First-principles data

At the r²SCAN level, an O atom (bonded to 3 Ga; 3.05 Å from the defect) at an O vacancy with one H 3.4 Å away (charge +1; as H on metal; the missing O was bonded to 1 In and 3 Ga; the metals nearest to the vacant site are Ga at 1.8 Å, Ga at 2.0 Å, Ga at 2.2 Å, In at 2.7 Å and Ga at 3.3 Å) in amorphous In-Ga oxide (In:Ga = 1:2) (remark: such values missed their lab check; a learned potential made the glass) shows an oxygen-17 quadrupolar coupling C_Q of 5.32 MHz and an asymmetry parameter η of the electric field gradient tensor of 0.30.